First-principles data

We ran SG4 on SrAuP [I41md] and found that its mean density of states in a window of roughly ±0.2 eV centred on EF is 0.273 states/eV per atom.